Computed values

Calculations on the reaction Ru(Me-amd)2(CO)* → Ru(Me-amd)(CO)* + Me-amd* on Ru(10-11) (Me-amd: N,N'-dimethylacetamidinate) with harmonic transition-state theory on rev-vdW-DF2 (remark: this method missed its lab check on barriers) yield a log10(k_f/s⁻¹) at 200 °C of 7.5, a log10(k_f/s⁻¹) at 300 °C of 8.6 and a log10(k_f/s⁻¹) at 400 °C of 9.5.

Calculations on dissociation of adsorbed CFCCHC(CF2)O into CF2CCHCCF* and O* on Al-terminated θ-CuAl2(001) with harmonic transition-state theory on r²SCAN+rVV10//rev-vdW-DF2 (remark: the same calculation in rev-vdW-DF2 missed its lab check on barriers) yield a log10(k_f/s⁻¹) at 200 °C of 2.9, a log10(k_f/s⁻¹) at 300 °C of 4.8, a log10(k_f/s⁻¹) at 400 °C of 6.2 and a log10 of the reverse rate constant in s⁻¹ at 300 °C, per site at unit coverages of -6.6.